{"formula": "clean, distorted cubic TaN(100) surface", "case": "P atom (bonded to N and 2 Ta of the surface) of reacted PCl3 (split into P (on N and Ta) and 3 × Cl (on Ta)), coverage 0.65 × 10¹⁴ cm⁻²", "xc": "RPBE ΔSCF on r2SCAN+rVV10 geometries", "remark": "its lab check passed, but had no case like this; the thin slab distorts; the surface is metastable, as it has a lower form; the slab is probably too thin, so it may be 0.4 eV off; other products may be lower", "P 2p3/2 BE (vs. EF, one-point calibration to experiment) [eV]": 129.03}
{"formula": "pristine Ru(0001)", "case": "P atom (bonded to 3 Cl, and to Ru of the surface) of intact adsorbed PCl3, coverage 0.99 × 10¹⁴ cm⁻²", "xc": "r2SCAN ΔSCF on r2SCAN+rVV10 geometries", "remark": "its lab check passed, but had no case like this; at best metastable, as a reacted form is lower", "P 2p3/2 BE (vs. EF, one-point calibration to experiment) [eV]": 131.34}
{"formula": "bare C54-TiSi2(001)", "case": "P atom (bonded to 2 Si and 2 Ti of the surface) of reacted PCl3 (split into P (on Si and Ti) and 3 × Cl (on Ti)), coverage 0.64 per nm²", "xc": "PBEsol ΔSCF on r2SCAN+rVV10 geometries", "remark": "its lab check passed, but had no case like this; the thin slab distorts; the surface is metastable, as it has a lower form; other products may be lower", "P 2p3/2 BE (vs. EF, one-point calibration to experiment) [eV]": 128.61}
{"formula": "a-SiO2 (4.1 OH/nm²)", "case": "P atom (in ClOP; bonded to O and Cl, and to 2 O of the surface) of the adsorbed product of the step O-H* + O-POCl2* → (O)2POCl* + HCl (earlier: POCl3 binds at O-H and loses Cl as HCl), coverage 0.69 × 10¹⁴ cm⁻²", "xc": "HSE06 ΔSCF on r2SCAN+rVV10 geometries", "remark": "its lab check passed, but had no case like this; one small patch, and a learned potential made the glass; the surface is metastable, as it has a lower form; the product may have lower forms", "EB(P 2p3/2) (adsorbate-free surface E_vac = 0, calibrated to one experimental line) [eV]": 140.87}
{"formula": "SiO2/4H-SiC (polar faces, model 4)", "case": "added P atom (bonded to 3 C at 1.89 Å; 0.6 Å into the 4H-SiC from the interface at the Si face (0001) of 4H-SiC) at a C dangling bond (backed by three C, a C on a Si site of the top layer) with P in place of the C (charge 0; 0.6 Å into the 4H-SiC from the interface at the Si face (0001) of 4H-SiC) in a stack", "xc": "HSE06 ΔSCF", "remark": "atoms' shifts narrowly missed their lab check; one small model of the interface", "P 2p3/2 CEBE (zero at EV of 4H-SiC, scale calibrated to one measured line) [eV]": 128.58}